DFT results

lanthanum palladium silicide LaPd3Si2 in #191 by r2SCAN meta-GGA -> magnetic moment per atom 0.00 μB per atom
intermetallic BaAg in #62 by r2SCAN meta-GGA -> magnetic moment per atom 0.00 μB per atom